Calculated properties

Q: What does WC give for cubic BaVO<sub>3</sub> (remark: doubtful)?
A: The net magnetic moment μ is 0.00 μB/atom.

Q: What does BEEF-vdW give for monoclinic Ag<sub>2</sub>CO<sub>3</sub> (under uniaxial strain of +1.5% in the [100] direction, other dimensions fixed) (remark: doubtful)?
A: The directionally averaged hole effective mass (harmonic mean) is 1.286 m_0.